Crystal  Symmetry  System  Functional  Calculated E_g [eV]
C2N4O4Te3  C2/c  -  HSE06+D3  1.33
AgCNSe  Pnnm  -2.4% (010) biaxial strain  HSE12  3.51
Sc3CoPt2  P4/mmm  -1.5% biaxial strain in the (001) plane  LDA  0.00
Co6CuAg  Pmm2  under 7.5 GPa pressure  HSE06  0.00